Calculated properties

Formula & Symmetry & Functional & Result \\
\hline
PaNa₂Br₆ & P4₂/mnm & r2SCAN+rVV10 & electron mass m* in the basal (ab) plane 20 m_0 \\
BiCsCl₁₄ & P1 & r2SCAN+rVV10 & B/G 3.40; speed of longitudinal sound waves 2.11 km/s; transverse sound velocity 0.97 km/s; average acoustic velocity 1.09 km/s; Debye temperature 101 K; minimum lattice thermal conductivity κ_min 0.22 W m-1 K-1 \\
ULi₂GeSe₄ & P2/m & r2SCAN meta-GGA & hole effective mass along b 0.54 m_0; m*h,a 46 m_0 \\
Pb₄BaK & F4̄3m & r2SCAN meta-GGA & mean Bader basin volume V_Bader of K 23.0 Å3; mean Bader basin volume V_Bader of Ba 32.7 Å3; mean Bader basin volume V_Bader of Pb 39.2 Å3 \\